Calculated properties

NiAs-type scandium monotelluride, Mo_Sc, 1 of 24 replaced
functional: r2SCAN meta-GGA
unit cell dimension a: 4.136 Å
unit-cell parameter c: 6.870 Å
mean distance between the dopant and its 6 nearest neighbours: 2.872 Å
volumetric strain based on volume per atom: -0.993 %